First-principles data

Mo₂W₂Ta (I4/mmm)
functional: MACE-MPA-0 (machine-learned potential)
remark: without LO-TO splitting
highest Γ-point phonon frequency: 221 cm^-1

Hf3Ni2Cu (P4/mmm)
functional: SevenNet-l3i5 (machine-learned potential)
heat of formation: -0.3 eV atom⁻¹

Fe₈Mo (I4/mmm), on the lattice of MoCr8
functional: PET-OMat-S (machine-learned potential)
remark: without LO-TO splitting
highest Γ-point phonon frequency: 286 cm^-1

MoBr3 (R-3c)
functional: PBE0
remark: not the ground state
maximum site-projected spin moment: 2.472 μB

Al₂CO (R3̄m)
functional: PET-OMat-S (machine-learned potential)
c44: 102.0 GPa
ν (Hill average): 0.233
speed of sound (longitudinal, polycrystalline): 10.09 km/s
shear sound speed (polycrystalline): 5.954 km/s
θD from the mean sound velocity: 907.1 K

ordered Mg₀.₅Zn₀.₅Ag (Fm3̄m)
functional: PET-OMAD-S (machine-learned potential)
Hill-averaged shear modulus GH: 24.98 GPa
E_Hill: 68.31 GPa
c11: 94.33 GPa
c12: 81.58 GPa
c44: 56.32 GPa
ν (Hill average): 0.367

TiBaF₆ (R3̄m)
functional: DFT (r2SCAN)
lowest ω_opt(Γ) (< 0 if imaginary): -38.36 cm^-1
direction-averaged optical dielectric constant: 2.530
static refractive index n(0) averaged over directions: 1.591
optical anisotropy Δn (ne − no): 0.043

B2 AlPd (Pm3̄m)
functional: sX-LDA
density of states within about 0.2 eV of the Fermi energy: 0.238 states/eV per atom
mean carrier speed at the Fermi energy: 14.11 10⁵ m/s

ordered AlP₀.₇₅As₀.₂₅ (Amm2), -4.5% biaxial strain in the (010) plane, other dimensions held
functional: DFT (LDA)
computed minimum direct energy gap: 0.751 eV

NbTiLu₂Ge₂ (P4̄m2)
functional: hybrid DFT (HSE06)
remark: without LO-TO splitting
highest Γ-point phonon frequency: 289 cm^-1

InCu₂Au₂ (C2/m)
functional: DFT (PBEsol)
lowest ω_opt(Γ) (< 0 if imaginary): 68.25 cm^-1
λep: 0.374
electronic mean free path ℓ at 300 K: 12.95 nm

Lu₂O₃ (Pnma)
functional: B1WC
computed bandgap: 4.2 eV
experimental value: Lu2O3 (cubic, Ia-3): band gap = 5.8 eV

BeCaSe₂ (Cm)
functional: DFT (PBEsol)
remark: doubtful
hole effective mass mh* harmonically averaged over directions: 1.067 m0

In₄ZnP₄S (R3m)
functional: PET-OMat-S (machine-learned potential)
volume per atom: 25 Å³ per atom

AuTiZr (I4mm)
functional: PET-OMat-S (machine-learned potential)
heat of formation: -0.4 eV atom⁻¹

VMoSe₂Te₂ (P3m1)
functional: PBEsol+DMFT
maximum long-time d-shell magnetic moment in the paramagnetic phase: 0.719 μB
largest instantaneous d-shell magnetic moment: 1.959 μB
QP mass enhancement: 1.709